pristine rhodium (111) substrate, surface Rh atom (bonded to 2 H and 9 Rh; level with the adsorbate-free surface's top heavy atom) beside reacted H2 (split into 2 × H (on Rh)), surface coverage 1.01 nm⁻² by r2SCAN on r2SCAN+rVV10 geometries (remark: other products may be lower) → net Bader charge of the rhodium atom in the ground state 0.05 e, final-state Bader charge of Rh, including the core-hole charge -0.08 e